First-principles data

Ag₇In₆ (R3̄m), (101̄4) face
functional: r2SCAN meta-GGA
surface energy: 0.6 J m⁻²

Pr₂Ni₃P₄ (P4̄m2), (104) face, no spin
functional: r2SCAN meta-GGA
surface energy: 1.1 J m⁻²